First-principles data

* gaseous Al(C2H5)2Br: PBE0-D3(BJ) bond length between the central Al atom and the ligand Br atom 2.274 Å, bond length between the central Al atom and the ligand C atom 1.953 Å, Knizia IAO charge on the central Al atom 1.02 e, Q_Bader(Al), central atom 2.27 e
* the transition state of the gas-phase ligand exchange BBr3 + Al(CH3)3 → BBr2CH3 + Al(CH3)2Br, singlet path: ωB97X-D3(BJ) length of the developing aluminum–bromine bond 2.63 Å, Al–Br Mayer bond order (forming bond) 0.33
* an intermediate of the gas-phase ligand exchange TaBr5 + Al(CH3)2Cl → TaBr4Cl + Al(CH3)2Br, singlet, with both the old and the new bonds: ωB97X-D3(BJ) Al-Br bond distance (bond that forms during the reaction) 2.45 Å, Mayer bond order for the aluminum–bromine bond established in the course of the reaction 0.57
* complex of MoH(O)₂Br with Al(CH₃)₂Br formed when MoO₂Br₂ and AlH(CH₃)₂ exchange ligands in the gas phase, singlet: ωB97X-D3(BJ) Al-Br bond distance (bond that forms during the reaction) 2.54 Å, Mayer bond order for the aluminum–bromine bond established in the course of the reaction 0.39
* an intermediate of the gas-phase ligand exchange TiBr4 + AlH(CH3)2 → TiHBr3 + Al(CH3)2Br, singlet, with both the old and the new bonds: ωB97X-D3(BJ) Al-Br bond distance (bond that forms during the reaction) 2.44 Å, Mayer bond order for the aluminum–bromine bond established in the course of the reaction 0.54
* gaseous AlBrI2⁺, doublet, cation of: bromodiiodoaluminium: ωB97X-D3(BJ) Al–Br interatomic distance 2.164 Å, centre-to-ligand Al–I distance 2.461 Å, ∠Br–Al–I 138 degrees, I–Al–I valence angle 83 degrees
* complex of SiHBr₃ with AlH₂Br formed when SiBr₄ and AlH₃ exchange ligands in the gas phase, singlet: ωB97X-D3(BJ) Al-Br bond distance (bond that forms during the reaction) 2.29 Å, Mayer bond order for the aluminum–bromine bond established in the course of the reaction 1.05
* complex of TaBr₄Cl with AlBrCl₂ formed when TaBr₅ and AlCl₃ exchange ligands in the gas phase, singlet: ωB97X-D3(BJ) Al-Br bond distance (bond that forms during the reaction) 2.23 Å, Mayer bond order for the aluminum–bromine bond established in the course of the reaction 1.23
* intermediate complex in the ligand exchange NbBr₅ + AlI₃ → NbBr₄I + AlBrI₂ in the gas phase, singlet, with both the old and the new bonds: ωB97X-D3(BJ) Al-Br bond distance (bond that forms during the reaction) 2.38 Å, Mayer bond order for the aluminum–bromine bond established in the course of the reaction 0.73
* transition state for the gas-phase ligand-exchange reaction SiBr₄ + Al(CH₃)₃ → SiBr₃CH₃ + Al(CH₃)₂Br, singlet path: ωB97X-D3(BJ) length of the developing aluminum–bromine bond 2.50 Å, Al–Br Mayer bond order (forming bond) 0.46
* intermediate complex in the ligand exchange TaBr₅ + AlH₃ → TaHBr₄ + AlH₂Br in the gas phase, singlet, with both the old and the new bonds: ωB97X-D3(BJ) Al-Br bond distance (bond that forms during the reaction) 2.40 Å, Mayer bond order for the aluminum–bromine bond established in the course of the reaction 0.68
* an intermediate of the gas-phase ligand exchange NbBr5 + Al(CH3)3 → Nb(CH3)Br4 + Al(CH3)2Br, singlet, with both the old and the new bonds: ωB97X-D3(BJ) Al-Br bond distance (bond that forms during the reaction) 2.38 Å, Mayer bond order for the aluminum–bromine bond established in the course of the reaction 0.58
* intermediate complex in the ligand exchange ScBr₃ + AlCl₃ → ScBr₂Cl + AlBrCl₂ in the gas phase, singlet, with both the old and the new bonds: ωB97X-D3(BJ) Al-Br bond distance (bond that forms during the reaction) 2.40 Å, Mayer bond order for the aluminum–bromine bond established in the course of the reaction 0.70
* gas-phase MoBr₄···AlH(CH₃)₂ adduct formed prior to ligand exchange to MoHBr₃ and Al(CH₃)₂Br, triplet: ωB97X-D3(BJ) Al-Br bond distance (bond that forms during the reaction) 2.49 Å, Mayer bond order for the aluminum–bromine bond established in the course of the reaction 0.44
* complex of Nb(CH₃)Br₄ with Al(CH₃)₂Br formed when NbBr₅ and Al(CH₃)₃ exchange ligands in the gas phase, singlet: ωB97X-D3(BJ) Al-Br bond distance (bond that forms during the reaction) 2.41 Å, Mayer bond order for the aluminum–bromine bond established in the course of the reaction 0.62
* gaseous AlBr2I⁻, doublet, anion of: dibromoiodoaluminium: ωB97X-D3(BJ) centre-to-ligand Al–Br distance 2.352 Å, Al–I interatomic distance 2.574 Å, Br–Al–Br valence angle 108 degrees, ∠Br–Al–I 107 degrees
* complex of TiBr₃Cl with AlBrCl₂ formed when TiBr₄ and AlCl₃ exchange ligands in the gas phase, singlet: ωB97X-D3(BJ) Al-Br bond distance (bond that forms during the reaction) 2.24 Å, Mayer bond order for the aluminum–bromine bond established in the course of the reaction 1.23
* gaseous AlBr: PBE0-D3(BJ) Al-L bond length (L bound through Br) 2.313 Å, IAO net atomic charge on the central aluminum atom 0.33 e, central-atom Al charge from Bader charge analysis 0.83 e